Computed values

compound  space group  system  theory  remark  result  lab value
SnGeSTe  R3m  neutral S-on-Te antisite, 28-atom cell, from the pure elements  DFT-PBEsol  -  formation energy -0.2 eV  -
Pt10In2AsP  Pmmm  Ga substituting for Pt (site 5 of 5), 5% Ga  TPSS  -  density of states within about 0.4 eV of the Fermi level 0.313 states/eV per atom  -
WHfS2Se2  P3m1, no. 156  neutral selenium vacancy (VSe) (next to 3 Hf), supercell size: 24 atoms, reference: pure elements  rev-vdW-DF2  -  formation energy 2.2 eV  -
Rh3Pt5  I4/mmm, no. 139  -  DFT-r2SCAN  -  shear modulus (Hill average) 96.88 GPa; Young's modulus (Hill average) 260.2 GPa; Poisson's ratio (Hill average) 0.343; longitudinal speed of sound in a polycrystal 4.727 km/s; transverse speed of sound in a polycrystal 2.312 km/s; elastic Debye temperature 315.6 K  -
Si2GeC  P-4m2, no. 115  -  SCAN  -  density of states within about 0.4 eV of the Fermi level 0.120 states/eV per atom  -
W5Ta  P2/m, no. 10  (100) slab, 10.9 Å thin film  DFT (LDA)  -  density of states within about 0.2 eV of the Fermi level 0.780 states/eV per atom  -
CuAl3  Pm-3m  (111) surface, 9.0 Å film  DFT-r2SCAN  -  surface energy 0.8 J/m²  -
Sr4SSe3  R-3m  I substituting for S, 1 in 4  DFT-PBE  -  lattice constant a 4.439 Å; lattice constant c 43.38 Å; mean distance from the doped site to its 6 nearest neighbours 3.287 Å; change in volume per atom 1.516 %  -
Ge3SSeTe  P3m1, no. 156  (11-20) slab, 5.9 Å thin film  DFT-HSE06  -  computed band gap 0.9 eV  -
HfO2  P42/nmc  (100) surface, 7.2 Å film  optB88-vdW  -  ionization potential 6.2 eV  -
Cd3ZnSSe3  Cm  (010) surface, 4.2 Å film  WC  -  ionization potential 6.1 eV  -
geikielite (magnesium metatitanate)  -  (0001) slab, 14.0 Å thin film  HSEsol  -  computed band gap 3.7 eV  bulk MgTiO3 (geikielite, R-3): band gap = 3.7 eV
Ag3Cl2Br  Immm, no. 71  (100) slab, 8.0 Å thin film  HSE06@PBE  -  computed smallest direct gap 2.563 eV  -
Sn2ZrHfN4Cl4  -  2D form  LAK  doubtful: it includes the strain energy of another functional's geometry  formation energy -1.2 eV per atom  -
Co4Pt2PdNiO8  C2/m, no. 12  -  MACE-MPA-0 (machine-learned potential)  -  shear modulus (Hill average) 65.39 GPa; Young's modulus (Hill average) 174.3 GPa; highest zone-centre vibration of the computed cell 602.7 cm⁻¹; energy of mixing from PdPtCo2O4 and NiPtCo2O4 in the P2/m structure -11.95 meV/atom  -
Ga4AsN3  P-43m  Sn substituting for Ga, 1 in 16  DFT-PBEsol  -  lattice constant a 4.827 Å; mean distance from the doped site to its 4 nearest neighbours 2.218 Å; change in volume per atom 1.791 %  -
Pt2GeSi  -  (100) thin film, thickness ≈ 8 Å, indexed as {110} in the underlying tetragonal cell, Ta substituted for the outermost Ge  DFT-PBE  -  density of states within about 0.2 eV of the Fermi level 0.437 states/eV per atom  -
NiCu5  C2/m  (010) surface, 3.8 Å film  DFT (LDA)  doubtful: it includes the strain energy of another functional's geometry  surface energy 2.2 J/m²  -
monteponite (cadmium(II) oxide)  -  -  DFT-PBE  -  longitudinal speed of sound in a polycrystal 4.859 km/s; transverse speed of sound in a polycrystal 2.376 km/s; elastic Debye temperature 333.3 K  Debye temperature = 450 K
MnRhP4  P2/m  (110) surface, 4.8 Å film  CHGNet 0.3.0 (machine-learned potential)  -  surface energy 0.3 J/m²  -
Fe3MnPtNi  P4mm  (110) surface, 7.2 Å film  DFT (LDA)  doubtful  density of states within about 0.2 eV of the Fermi level 1.391 states/eV per atom; spin polarisation near the Fermi level -23.63 %; largest spin moment on one atom 2.954 μB  -
ZrHf2CN2  I4mm, no. 107  (110) slab, 6.8 Å thin film  DFT-r2SCAN  -  surface energy 1.7 J/m²  -
B19 TiPt  Pmma  (100) surface, 9.1 Å film  DFT-r2SCAN  doubtful: it includes the strain energy of another functional's geometry  surface energy 2.0 J/m²  -
LiCaAlF6  P312  (11-20) surface, 5.0 Å film  PET-OMAD-S (machine-learned potential)  -  surface energy 0.7 J/m²  -
Fe2AlCo3  P-3m1, no. 164  -  EAM (force field)  -  transverse speed of sound in a polycrystal 2.991 km/s; elastic Debye temperature 437.4 K  -
PdNiGeSi  Pmm2  -  DFT-PBE  -  density of states within about 0.2 eV of the Fermi level 0.294 states/eV per atom; mean Fermi velocity 6.229 10⁵ m/s  -
CoSb2Te4  R-3m, no. 166  2D form, 1-layer  optB88-vdW  -  work function 4.1 eV  -
hcp rhenium  P63/mmc, no. 194  -  DFT-PBEsol  -  density of states within about 0.4 eV of the Fermi level 0.828 states/eV per atom  -
ScInN2  R-3m  (11-20) surface, 4.9 Å film  DFT-PBEsol  doubtful: it includes the strain energy of another functional's geometry  surface energy 2.3 J/m²  -
In4Ag3CuS8  Pm, no. 6  -  DFT-HSE06  doubtful: it includes the strain energy of another functional's geometry  energy of mixing from AgInS2 and CuInS2 in the Ama2 structure 11.80 meV/atom  -
w-aluminium nitride  -  (11-20) slab, 4.7 Å thin film  DFT (LDA)  -  electron affinity 3.7 eV  AlN (wurtzite, P63mc): electron affinity = 1.9 eV (298 K)
wurtzite aluminium arsenide  P63mc, no. 186  -  DFT-PBEsol  -  computed smallest direct gap 1.684 eV  AlAs (phase not stated): smallest direct gap = 3.13 eV (4 K)